Calculated properties

r²SCAN gives PtAgC (P-3m1) a D_calc of 13.66 g/cm^3, an E_compound − E_competing phases of 346 meV per atom, an atomisation energy per atom of 5.10 eV per atom and a N(E_F) of 0.32 per eV per atom.